Computed values

trigonal BaLu₂Se₃ in P3̄m1, No. 164 | MACE-MPA-0 (machine-learned potential) | bulk modulus B: 62 GPa